NH3 adsorbed on a full inhibitor layer of bis(dimethylamino)dimethylsilane (bound by SiMe2(NMe2)2 + H* → SiC4H12N* + C2H7N; 0.7 per nm²) on methyl-terminated amorphous SiO2 with residual OH (2.8 Si-CH3 and 1.4 OH per nm²), a model of SiOCH (slab cell with a surface area of 1.45 nm²) was studied in r2SCAN+rVV10 (remark: one patch of a glass that a learned potential made; the slab may have a lower form), where its nearest-neighbour distance from the molecule's H to surface O equals 2.44 Å and its total Bader charge of the adsorbed molecule equals 0.01 e.